DFT results

Calculations on the reaction O-H* + MoCl5 → O-MoCl4* + HCl at a full inhibitor layer of CF3C2H4SH (bound by CF3C2H4SH + OH* → C3H4SF3* + H2O; 2.7 per nm²) on a-Al₂O₃ with an OH site density of 7.2 sites/nm² (1.11 nm² surface unit cell) with optB88-vdW//r2SCAN+rVV10 (remark: not checked against measurements; an unconfirmed saddle; one patch of a glass that a learned potential made; other bonds change too; the slab has a lower form) yield a transition-state energy relative to the separated reactants of -0.07 eV, an energy barrier with respect to the adsorbed state of 1.93 eV and an inhibitor-induced shift in transition-state energy (inhibited minus uninhibited surface, each at its best site) of 1.16 eV.